DFT results

According to PET-OMAD-S (machine-learned potential), In replacing Sn in Au2 Pt1 Sn3 [No. 167] (1 in 12) has a substitution energy of -0.01 eV. At the GGA-PBEsol level, Zr replacing Er in Er1 O2 Rb1 [No. 166] (1 in 7) shows a substitution energy of -1.03 eV. At the r2SCAN+rVV10+SOC level, In replacing Sn (site 5 of 5) in Ge3 Si4 Sn5 [No. 6] (1 in 10) (remark: doubtful: it includes the strain energy of another functional's geometry) shows a substitution energy of 0.07 eV. At the r2SCAN+D3(BJ)+SOC level, Br replacing Te in Sb2 Se2 Te1 [No. 160] (1 in 7) (remark: doubtful: it includes the strain energy of another functional's geometry) shows a substitution energy of -0.23 eV. According to HSE, Nb replacing Ta in La1 Lu2 O7 Ta1 [No. 63] (1 in 4) (remark: doubtful: it includes the strain energy of another functional's geometry) has a substitution energy of 0.79 eV. At the AM05 level, Te replacing Ga in gallium(III) antimonide (1 in 16) (remark: doubtful: it includes the strain energy of another functional's geometry) shows a substitution energy of 1.95 eV. At the r²SCAN level, Fe substituting for Ag in AgNCO [R-3] (1 in 6) shows a substitution energy of 0.31 eV. According to SCAN+rVV10, Te replacing As (site 6 of 6) in Al3 As6 B2 Ga1 [No. 156] (1 in 18) (remark: doubtful: it includes the strain energy of another functional's geometry) has a substitution energy of 1.74 eV. According to r2SCAN+rVV10, W replacing Cr in A15 Cr₃Ge (1 in 24) has a substitution energy of 0.38 eV. According to r2SCAN+D3(BJ)-ATM, Ti replacing Zr in B4 Hf1 Zr1 [No. 191] (1 in 4) has a substitution energy of 0.23 eV. According to GGA-PBEsol, W replacing As (3-fold site) in diarsenic triselenide [No. 12] (1 in 12) (remark: doubtful: it includes the strain energy of another functional's geometry) has a substitution energy of 1.69 eV. At the PET-OMat-S (machine-learned potential) level, Hf replacing Zr in C6 Ti3 V1 Zr2 [No. 123] (1 in 8) shows a substitution energy of -0.33 eV.